Simulation summary

With rev-vdW-DF2, we obtain for Mo(110) with subsurface interstitial N (adsorbate density 10.7 N nm⁻² (6/cell), lowest-energy position of the weakest-bound atom for depths from 2.15 to 4.3 Å, remaining adsorbates on the surface) (remark: this method missed its lab check on pure metals; a whole plane shifted sideways, so it may depend on the slab's size) an energy relative to N on the surface of 0.36 eV.
Calculations on interstitial Mn in diamond cubic Si (Fd-3m) (charge +2, spin 5/2, about Td symmetry, nucleus: Si with 4 Si at 2.36 to 2.43 Å and 1 Mn at 2.77 Å, 2.77 Å from the atom with the most spin, mean of 6 alike) with r²SCAN on HSE06 geometries (remark: the isotropic part lacks core polarization) yield an isotropic ²⁹Si hyperfine coupling a of -4.10 MHz and an axial ²⁹Si hyperfine coupling b (A∥ = a + 2b) of -1.29 MHz.
Calculations on the reaction B-O + NH3 → B-NH2 + H-O of one molecule with one B-O bond in borosilicate glass (Si30B8O72 model, Si:B = 15:4) (at one 1.36 Å bond picked as typical, with the attacked B bonded to 3 O, and the leaving O to 1 B and 1 Si at an angle of 145° to the bond, before the molecule comes) with r²SCAN+rVV10 (remark: the glass is a bond-switching model) yield a Bader charge of the attacked B of 2.43 e and a Bader charge of the leaving O of -1.63 e.
Calculations on Si(OH)3–N(CH3)2 + H3O⁺(aq) (Si–N acid hydrolysis, SiCN cluster model) (microsolvated by 3 extra waters, 1 mol/L etchant, associative route) with B3LYP-D4/C-PCM (remark: this method missed its lab check; ωB97M-V's Si-N barriers are far below those from measured etch rates) yield a Gibbs energy rise at 25 °C (between the two points that set ωB97M-V's barrier) of 47.5 kJ/mol.
Calculations on the gas-phase reaction MoO2HBr → MoO2 + HBr with transition-state theory on ωB97M(2)//PBE0-D3(BJ) (remark: not checked against measurements; the saddle lies below the separated products; the products need a change of spin) yield a log10 of the high-pressure rate constant in s⁻¹ (200 °C) of -18.2, a log10 of the high-pressure rate constant in s⁻¹ (300 °C) of -12.0 and a log10 of the high-pressure rate constant in s⁻¹ (400 °C) of -7.7.
With DFT (r2SCAN), we obtain for calcium-doped HfO2, monoclinic P21/c polymorph, 3.12% cation-site substitution, 1.56% of O sites vacant as compensation (film constrained in plane to the (111) net of the polar phase, biaxially strained by +1%, own lowest-energy orientation, alloy modeled by one Hf31CaO63 SQS) (remark: not checked against measurements) a shortest edge of the pseudocubic cell of 4.934 Å, a middle edge of the pseudocubic cell of 5.099 Å and a longest edge of the pseudocubic cell of 5.295 Å.
Calculations on a C atom (bonded to O and Mo, and to Ni and Al of the surface; one of 2 alike) of intact adsorbed Mo(CO)6 on pristine NiAl (110) facet (1.08 nm⁻² coverage) with r²SCAN+rVV10 (remark: at best metastable, as a reacted form is lower) yield a bond length C-O of 1.24 Å, a bond length C-Mo of 2.22 Å, a bond length C-Ni (to the surface) of 1.81 Å, a bond length C-Al (to the surface) of 2.31 Å and a height above the adsorbate-free surface's top heavy atom of 1.6 Å.
Calculations on a W atom (bonded to 2 O at 2.13 to 2.17 Å and 8 W at 2.63 to 3.25 Å; in the electrode's outer plane) in a stack of monoclinic HfO2(010) between W(110) electrodes with 5.6 more O per nm² with LAK ΔSCF on r²SCAN geometries (remark: atoms' shifts narrowly missed their lab check; one small model of the interface) yield a core-level W 4f7/2 binding energy (from the Fermi level, calibrated to one measured line) of 31.64 eV and a core-level W 4f binding-energy shift (relative to the mean line inside the electrode) of 0.48 eV.